Calculations on a defect pair of a germanium dopant on a silicon site and a hydrogen interstitial (Ge(Si)–H(i)) in 4H-SiC (space group P63mc) (4H polytype, charge 0, spin 1/2, on the quasi-cubic site of Si, about Cs symmetry, nucleus: C with 3 Si at 1.87 to 1.90 Å, 1 Ge at 1.96 Å and 1 H at 2.11 Å, 2.11 Å from the atom with the most spin, mean of 2 alike) with HSE06 (remark: this charge is never the stable one) yield a principal ¹³C hyperfine value (smallest in size) of 17.3 MHz, a principal ¹³C hyperfine value (middle in size) of 17.3 MHz, a principal ¹³C hyperfine value (largest in size) of 28.8 MHz and a core-polarization part of the isotropic ¹³C hyperfine coupling of -2.96 MHz.